| Formula | Space group | Theory | ΔHf [eV atom⁻¹] | observed |
|---|---|---|---|---|
| HfGaSb | Fdd2 | r2SCAN+rVV10 | -0.45 | - |
| Cu₃HfTa₃O₁₁ | R3̄c | r2SCAN+U | -2.63 | - |
| FeSn2SbO8 | P2 | r2SCAN+U | -1.81 | - |
| Cu₂Se (copper(I) selenide) | P1̄ | r2SCAN+rVV10 | -0.11 | Cu2Se (phase not stated): formation enthalpy = -59.4 kJ/mol (298 K) |
| Sr3Rh | C2/m | vdW-DF-cx | -0.12 | - |
| LaNdAl₂O₆ | R32 | hybrid DFT (HSE06) | -3.42 | - |
| Cs₃K₃GaSb₃ | P6₃/mmc | HSE06+D3 | -0.51 | - |
| Rb₆Ba₂Pd | P3̄m1 | r2SCAN+rVV10 | -0.11 | - |
| Be₃Sn₂P₄Se | F222 | DFT (r2SCAN) | -0.41 | - |
| Ba₂RuC₁₈H₁₈Cl₆ | P1̄ | r2SCAN+rVV10 | -0.49 | - |
| Ca₂Zr₂N₃ | R3̄m | optB86b-vdW | -1.55 | - |
| Al₃BO₆ | Pnma | DFT (r2SCAN) | -3.13 | - |
| HgIn₂Se₂ | R3̄m | r2SCAN+rVV10 | -0.43 | - |
| MgThV₂O₈ | P2₁ | r2SCAN+U | -2.95 | - |
| As2TeS2 | C2 | r2SCAN+rVV10 | -0.06 | - |
| AgAuBr₂ | C2/m | HSEsol | -0.25 | - |